Computed values

Calculations on Zn<sub>4</sub>Pt<sub>2</sub>Ca (P4<sub>2</sub>/mnm) with r²SCAN yield a C<sub>abs</sub>/V of a small sphere in water (400–700 nm) of 20 μm²/μm³ and a C<sub>abs</sub>/V of a small sphere in water (700–1350 nm) of 5.6 μm²/μm³. Calculations on Rh<sub>4</sub>ThB<sub>4</sub> (P4<sub>2</sub>/nmc) with r²SCAN yield a C<sub>abs</sub>/V of a small sphere in water (400–700 nm) of 15 μm²/μm³ and a C<sub>abs</sub>/V of a small sphere in water (700–1350 nm) of 6.0 μm²/μm³. Calculations on Sr2MgIn4Al3 (P-4m2) with r²SCAN yield a C<sub>abs</sub>/V of a small sphere in water (400–700 nm) of 10 μm²/μm³ and a C<sub>abs</sub>/V of a small sphere in water (700–1350 nm) of 4.9 μm²/μm³. With r²SCAN, we obtain for SnIrRhZr (F-43m) a C<sub>abs</sub>/V of a small sphere in water (400–700 nm) of 7.8 μm²/μm³ and a C<sub>abs</sub>/V of a small sphere in water (700–1350 nm) of 7.5 μm²/μm³. Calculations on Ru<sub>2</sub>Ca<sub>3</sub>Ge<sub>7</sub> (Cmmm) with r²SCAN yield a C<sub>abs</sub>/V of a small sphere in water (400–700 nm) of 17 μm²/μm³ and a C<sub>abs</sub>/V of a small sphere in water (700–1350 nm) of 6.6 μm²/μm³. Calculations on Ni<sub>8</sub>Ge<sub>2</sub>Si (Immm) with r²SCAN yield a C<sub>abs</sub>/V of a small sphere in water (400–700 nm) of 22 μm²/μm³ and a C<sub>abs</sub>/V of a small sphere in water (700–1350 nm) of 4.0 μm²/μm³. Calculations on PdIrLaSb<sub>2</sub> (P4/nmm) with r²SCAN yield a C<sub>abs</sub>/V of a small sphere in water (400–700 nm) of 16 μm²/μm³ and a C<sub>abs</sub>/V of a small sphere in water (700–1350 nm) of 9.6 μm²/μm³. Calculations on FeNi2Au (Pmmm) with r²SCAN yield a C<sub>abs</sub>/V of a small sphere in water (400–700 nm) of 15 μm²/μm³ and a C<sub>abs</sub>/V of a small sphere in water (700–1350 nm) of 4.1 μm²/μm³. With r²SCAN, we obtain for Sr3Pt2Ga3 (Cmcm) a C<sub>abs</sub>/V of a small sphere in water (400–700 nm) of 26 μm²/μm³ and a C<sub>abs</sub>/V of a small sphere in water (700–1350 nm) of 7.1 μm²/μm³. With r²SCAN, we obtain for PaNiCaS<sub>4</sub> (P2<sub>1</sub>/m) a C<sub>abs</sub>/V of a small sphere in water (400–700 nm) of 16 μm²/μm³ and a C<sub>abs</sub>/V of a small sphere in water (700–1350 nm) of 5.8 μm²/μm³. Calculations on In<sub>3</sub>IrRh<sub>2</sub> (Cmmm) with r²SCAN yield a C<sub>abs</sub>/V of a small sphere in water (400–700 nm) of 18 μm²/μm³ and a C<sub>abs</sub>/V of a small sphere in water (700–1350 nm) of 7.3 μm²/μm³. With r²SCAN, we obtain for SnAu<sub>5</sub>Si (P4/mmm) a C<sub>abs</sub>/V of a small sphere in water (400–700 nm) of 16 μm²/μm³ and a C<sub>abs</sub>/V of a small sphere in water (700–1350 nm) of 3.8 μm²/μm³.